Within HSE, an O vacancy with added H near the interface of amorphous HfO2 on amorphous InGa3Zn2O8 (5.8 Å into the amorphous HfO2 from interface 1) (remark: one site in one model; one charge is only metastable; the passivant doesn't stay bonded at the defect; this method missed its lab check) is found to have a defect level (+3/+1) above EV of a-InGa3Zn2O8 of 3.45 eV. Within TASK, H interstitial near the amorphous Al2O3/amorphous InGa3Zn2O8 interface (distance to interface 2 = 1.3 Å, in a-InGa3Zn2O8, CN(O) = 1 at q = +1, CN(Ga) = 1 and CN(In) = 1 at q = -1) (remark: one site in one model; one charge is only metastable; the same calculation in HSE06 missed its lab check) is found to have a defect level (+1/0) above EV of a-InGa3Zn2O8 of 4.75 eV.